## Sc3PSe2 [Immm]
r²SCAN results
nearest neighbours (Sc–P): 2.58 Å
nearest neighbours (Sc–Se): 2.70 Å

## BaRhCuZn [R3m]
r²SCAN results
interband ε2 (3 eV): 7.2
interband ε2 (5 eV): 3.0

## Y7Co2Se2 [Imm2]
r²SCAN results
largest spin moment within a sphere: 1.34 μB
mean spin splitting in the top 1 eV of filled states: 0.034 eV
mean spin splitting in the bottom 1 eV of empty states: 0.031 eV
largest spin polarisation of a current: 15 %
best other order less best altermagnet: 1.4 meV per magnetic atom

## intermetallic SrNi6Al12 [R-3m]
r²SCAN results
plasma frequency: 2.55 eV
rms Fermi velocity: 3.53 ×10⁵ m/s
resistivity times mean free path: 30.0 ×10⁻¹⁶ Ω m²
lowest plasma frequency: 2.25 eV
highest plasma frequency: 3.05 eV
resistivity times mean free path along best axis: 22.9 ×10⁻¹⁶ Ω m²

## intermetallic URhGa5 [P4/mmm]
r²SCAN results
largest spin moment within a sphere: 2.21 μB

## palladium platinum silver boride (PdPt2AgB) [P4/mmm]
r²SCAN results
elastic constant (C11): 359 GPa
elastic constant (C12): 124 GPa
elastic constant (C13): 114 GPa
elastic constant (C33): 277 GPa
elastic constant (C44): 25.1 GPa
elastic constant (C66): 42.9 GPa

## scandium zirconium tantalum nitride (Sc2Zr3TaN6) [C2/m]
r²SCAN results
quadrupole coupling size (Ta): 361 MHz
highest NQR line (Ta): 75.6 MHz

## intermetallic VMnRuZn [F-43m]
r²SCAN results
mean Bader basin volume (V): 10.4 Å³
mean Bader basin volume (Mn): 12.4 Å³
mean Bader basin volume (Ru): 18.5 Å³
mean Bader basin volume (Zn): 12.1 Å³

## C10H14CoN4O8 [P-1]
r2SCAN+rVV10 results
electron mass (at 6° from a): 1.1 m_e
electron mass (at 8° from the normal to the ab plane): 1.8 m_e
electron mass (at 15° from the normal to the ac plane): 11 m_e

## Nb4AlC3 MAX phase
r²SCAN results
mean Bader basin volume (Nb): 12.8 Å³
mean Bader basin volume (Al): 18.6 Å³
mean Bader basin volume (C): 11.3 Å³

## intermetallic Fe3Zn4 [P63/m]
r²SCAN results
mean Bader charge (Fe): 0.06 e
mean Bader charge (Zn): -0.04 e

## AuTiS2 [R-3m]
r²SCAN results
interband ε2 (3 eV): 5.2
interband ε2 (5 eV): 9.3